Computed values

Calculations on Ca3MgS4 [P4/mmm] with r2SCAN yield an average Bader charge of Ca of 1.51 e, an average Bader charge of Mg of 1.71 e and an average Bader charge of S of -1.56 e.